Calculated properties

Crystal, Symmetry, Method, net spin moment [μB per atom]
RbSnBi intermetallic, P6_3mc, r2SCAN+rVV10, 0.0
B3LiN6Sr4, Im-3m, r2SCAN+rVV10, 0.0
CaMgTe2 (calcium magnesium telluride), Pmc2_1, r2SCAN+rVV10, 0.0
AgITe3, Pmna, r2SCAN+rVV10, 0.0
β-cadmium dihydroxide, -, r2SCAN+D4, 0.0
AgBiSSe, Cmc2_1, r2SCAN+D4, 0.0
CaCuBi, P63mc, r2SCAN, 0.0
BaPtSnO4 (barium platinum tin oxide), Pnma, r2SCAN, 0.0
ThCr2Si2-type Ir2LuSi2, I4/mmm, r2SCAN, 0.0
Ca2ISi2, R-3m, r2SCAN+rVV10, 0.0
HgMoO4, P2/c, r2SCAN+D4, 0.0
sodium vanadium trioxide, Cc, r2SCAN, 0.0
AgO2 (silver oxide), Pnnm, r2SCAN, 0.0
silver(I) selenate, P31m, rev-vdW-DF2, 0.0
AuTlPo, Pmma, r2SCAN+rVV10, 0.0
MgTiN2 (magnesium titanium nitride), P-6m2, r2SCAN+rVV10, 0.0
ZrBeB4 (zirconium beryllium boride), Cmmm, PBE, 0.0
Ge2N3Na, Cmc2_1, r2SCAN, 0.0
Tl3Pb intermetallic, Pm-3m, r2SCAN, 0.0
actinium(III) fluoride, P6_3/mmc, r2SCAN+rVV10, 0.0
NiCrF6, R-3, r2SCAN+U, 0.0
MgAl2F8 (magnesium aluminum fluoride), C222, r2SCAN+rVV10, 0.0
ZrNbAs (zirconium niobium arsenide), I4/mmm, r2SCAN, 0.0
Cu5Al4Si (copper aluminum silicide), C2/m, r2SCAN, 0.0